According to r2SCAN with semicore states, an O atom (bonded to 3 In at 2.05 to 2.07 Å) in amorphous InZnO_x (In/Zn = 5/1) (defect-free quenched configuration #6) (remark: such values missed their lab check; a learned potential made the glass) has a quadrupole coupling C_Q of ¹⁷O of 5.10 MHz.
At the PW6B95-D3(BJ)//ωB97X-D3(BJ) level, SiHI$_{2}$N(CH$_{3}$)$_{2}$ + HI → SiI$_{3}$N(CH$_{3}$)$_{2}$ + H$_{2}$ (gas-phase protonolysis) (remark: the same calculation in ωB97M-V missed its lab check on activation energies) shows an activation enthalpy at 298 K (from separated reactants, singlet path) of 131.8 kJ/mol.